hole-induced peroxide defect (self-trapped holes, net charge +2) in underdense amorphous InGaZnO4 (5.53 g/cm³), on atoms within a few Å of an O site at the top of the valence band, originally bonded to Ga at 1.84 Å, Zn at 1.87 Å, Zn at 1.91 Å by DFT-HSE06 (remark: a learned potential made the glass; not checked against measurements, and a related check on crystals missed; one site in one model) => transition level (2+/0) below Ec 1.72 eV, transition level (2+/0) above Ev 0.90 eV